DFT results

| compound | space group | system | theory | remark | result |
|---|---|---|---|---|---|
| isolated neutral B–Mg atom pair | - | lowest electronic state found, relative to the separated-atom limit | scalar-relativistic MP2 | not checked against measurements | potential energy of interaction with the atoms 2.2 Å apart -0.214 eV |
| N on O's site in amorphous Ga-Zn oxide (Ga:Zn = 5:1) | - | at an O site originally bonded to Ga at 1.81 Å, Ga at 1.87 Å, Ga at 1.96 Å | DFT-HSE06 | a learned potential made the glass; not checked against measurements, and a related check on crystals missed; one site in one model | charge-state transition level (+/-) referenced to the VBM 1.68 eV |
| gas-phase reaction Bi(tBu)3 → Bi(tBu)2 + tBu | - | - | a collision-limit estimate on PBE0-D3(BJ) | not checked against measurements | log₁₀ of the upper-bound high-pressure-limit rate coefficient in s⁻¹ at 200 °C 4.0; log₁₀ of the upper-bound high-pressure-limit rate coefficient in s⁻¹ at 300 °C 6.9; log₁₀ of the upper-bound high-pressure-limit rate coefficient in s⁻¹ at 400 °C 9.0 |
| isolated neutral Na–Ti atom pair | - | lowest-energy electronic solution found, interaction potential in units of the bare nucleus–nucleus Coulomb energy | scalar-relativistic r²SCAN | not checked against measurements; r2SCAN's free Ti atom has a configuration that isn't the lowest in CCSD(T) | screening function at an interatomic distance of 1.3 Å 0.00641; screening function at an interatomic distance of 1.4 Å 0.00455; screening function at an interatomic distance of 1.5 Å 0.00325; screening function at an interatomic distance of 1.6 Å 0.00235; screening function at an interatomic distance of 1.8 Å 0.00126; screening function at an interatomic distance of 2 Å 0.000633 |
| reaction Ir(Me-amd)(CO)2* + H* → Ir(CO)2* + HMe-amd* on Ir(111) | - | HMe-amd: N,N'-dimethylacetamidine, Me-amd: N,N'-dimethylacetamidinate | rev-vdW-DF2 | DFT didn't follow the whole path | iridium-nitrogen distance in the activated complex (bond being broken) 2.15 Å; d(N–H) at the transition state for the incipient bond 2.60 Å; magnitude of the imaginary vibrational wavenumber at the saddle point, slab kept rigid 119 cm^-1; net Bader charge of the adsorbate at the transition state -0.10 e; zero-point energy correction to the forward activation energy 0.04 eV |
| gas-phase reaction [GaH2Br]2 → 2 GaH2Br | - | - | PBE0-D3(BJ) | not checked against measurements | Δ_dissH(298 K) 103.2 kJ mol⁻¹; reaction entropy change at 298 K, 1 bar 161 J/(mol K) |
| amorphous InGaZnO4 | - | In atom (bonded to 5 O; 2.59 Å from the defect) at interstitial H (charge +1; as a hydroxyl; nearest metals Zn at 2.5 Å, Ga at 2.5 Å, In at 2.6 Å, In at 3.4 Å and In at 3.4 Å) | HSE06 on r²SCAN geometries | such values missed their lab check, which had only other elements; a learned potential made the glass | ¹¹⁵In quadrupole coupling C_Q (eQV_zz/h) 254 MHz |
| NiSi2 | Fm-3m | Ge migration by the vacancy mechanism, path: the lowest for long-range travel, on Si's site, paired with a vacancy of Si | DFT-r2SCAN | not checked against measurements | lowest principal component of the activation elastic dipole tensor, transition state minus the orientation average of the ground state (positive if the crystal expands) 1.7 eV; middle principal value of the elastic dipole difference between the transition state and the orientational average of the ground state, positive for expansion 2.5 eV; largest principal value of the saddle-point elastic dipole tensor relative to the orientationally averaged ground-state dipole tensor (positive for lattice expansion) 4.9 eV |
| zinc-blende indium phosphide | - | I on the P site (IP), q = +2, n_def = 1 × 10²⁰ cm⁻³, no scattering by free carriers | PBEsol (partly with r²SCAN force constants) + T-matrix and Boltzmann transport | the same calculation in r2SCAN missed its lab check on dopants that give free carriers; the defect's scattering is probably a little low | mean phonon-defect scattering rate τ⁻¹ at 0.5 THz from the force-constant perturbation VK alone 0.093 ns⁻¹; mean phonon-defect scattering rate τ⁻¹ at 1 THz from the force-constant perturbation VK alone 3.7 ns⁻¹; mean phonon-defect scattering rate τ⁻¹ at 1.5 THz from the force-constant perturbation VK alone 64 ns⁻¹; mean phonon-defect scattering rate τ⁻¹ at 2 THz from the force-constant perturbation VK alone 59 ns⁻¹; mean phonon-defect scattering rate τ⁻¹ at 3 THz from the force-constant perturbation VK alone 45 ns⁻¹ |
| polar orthorhombic ZrO2 (space group 29) with cation-site Sb at 6.25% and compensating O vacancies on 1.56% of the O sublattice | - | unstressed, one Zr30Sb2O63 SQS, uniform polarization inversion, polar → tetragonal → reversed polar | DFT-r2SCAN | not checked against measurements | polarization reversal barrier 42.6 meV per formula unit; energy of the switched state referenced to the as-built state, dopants staying on the same sites 32.0 meV per formula unit; ½ΔP on switching, c-axis component 42.8 μC/cm² |
| full-Heusler Ni2NbSn | - | r2SCAN-relaxed structure | r²SCAN + spin-orbit coupling | the lattice has imaginary phonons at 295 K in one or more functionals | product of bulk resistivity and electron mean free path, ρ₀λ, for constant mean free path 11.9 ×10⁻¹⁶ Ω m² |
| one chromium atom on an unsupported, defect-free monolayer of 1T-PtS2 | - | - | RPBE on r²SCAN+rVV10 geometries | the same calculation in r2SCAN+rVV10 missed its lab check | −ΔE_ads at the most stable site, relative to the free atom 2.49 eV; transition-state energy for penetration relative to the free atom 0.02 eV |
| gas-phase DEA reaction SbH2I + e⁻ → SbHI⁻ + H | - | - | PBE0-D3(BJ)//ωB97X-D3(BJ) | not checked against measurements | thermochemical onset at 0 K 0.84 eV |
| gallium- and molybdenum-doped TiO2 anatase (2 Ga and 1 Mo in place of titanium in 8 formula units) | - | most stable arrangement identified, unstressed, Cm (No. 8), ideal anatase frame with a ≤ b, mechanically clamped monodomain at 0 K | r²SCAN+rVV10 with PBEsol's Born charges and ε∞ | this method missed its lab check | isotropic average of the static dielectric tensor 35.0; static k-value in the a direction 40.0; b-axis static dielectric constant 42.4; c-axis static κ 22.5 |
| diamond cubic Si | Fd-3m | Mo on Si's site, charge 0, spin 1, about Td symmetry, nucleus: Mo with 4 Si at 2.44 to 2.45 Å, part of the defect and with the most spin | DFT-HSE06 | not checked against measurements | molybdenum-95 NQCC 0.00 MHz |
| amorphous In-Ga-Zn-O (In:Ga:Zn = 2:3:1) | - | O atom (bonded to 2 Ga and 1 Zn at 1.84 to 1.92 Å), non-defective cell, melt-quench realization 2 | r²SCAN with semicore states | such values missed their lab check; a learned potential made the glass | electric quadrupole coupling constant C_Q of the O-17 nucleus 5.09 MHz |
| gas-phase dissociative electron attachment e⁻ + SeMe(SH) → Se(SH) + CH3⁻ | - | - | ωB97M-V//ωB97X-D3(BJ) | not checked against measurements | thermochemical onset at 0 K 2.33 eV |
| CH2 on NH-covered TiN(111) (θ = 1 ML NH, next-layer N sites) | - | coverage 1.08 per nm², reacted: CH3 (with H from the surface, on N) | RPBE | not checked against measurements; an idealized termination; other products may be lower | reaction energy for chemisorption from the gas, with reaction at the surface (negative = exothermic) -3.87 eV |
| the gas-phase dissociation WF5(SMe) → WF5 + SMe | - | - | ωB97M-V//ωB97X-D3(BJ) | not checked against measurements | bond strength (BDE, 0 K) 2.13 eV |
| α-silicon nitride | P31c | Ag on the Si site (AgSi), 6c Wyckoff site, 4 N neighbors at an average of 1.74 Å, chemical potentials referenced to the elemental phases (Δμi = 0) | r²SCAN with HSE06 band edges | not converged with the cell's size; not checked against measurements | midgap formation energy 8.27 eV; favoured charge state with the Fermi energy at the middle of the band gap -2 e |
| the gas-phase dissociative electron attachment e⁻ + InH(NEtMe) → In(NEtMe) + H⁻ | - | - | B2GP-PLYP-D3(BJ)//ωB97X-D3(BJ) | not checked against measurements | thermochemical onset at 0 K 0.40 eV |
| Mo(NMe2)4 adsorbed on bare RuO2(110) | - | coverage 0.85 per nm², intact | r²SCAN+rVV10 | the slab's magnetism is unchecked; the slab's magnetism is probably much exaggerated; at best metastable, as a reacted form is lower in r2SCAN+rVV10 | Bader charge on the adsorbate (net, positive for electron loss) 1.11 e; work function change upon adsorption -1.72 eV; absolute net spin population of the adsorbate from Hirshfeld analysis 0.01 μB |
| Li2PtSb | F-43m | r2SCAN-relaxed structure | LAK | - | ⟨vF⟩ 9.36 ×10⁵ m/s |
| Al3V (amorphous) | - | prepared by melt quenching, static atoms | PBEsol + Kubo-Greenwood | the same calculation in r2SCAN missed its lab check on glasses; a learned potential made the glass | ρ(T → 0) 167 μΩ-cm |